* C15H14O6 [No. 4]: r²SCAN+rVV10 average atomic basin volume of carbon from Bader analysis 8.1 Å^3, average atomic basin volume of hydrogen from Bader analysis 6.1 Å^3, average atomic basin volume of oxygen from Bader analysis 16.2 Å^3
* HfTa6Sn6 [P6/mmm]: r2SCAN meta-GGA magnitude of C_Q(Ta) 2727 MHz, highest NQR transition frequency for Ta 545 MHz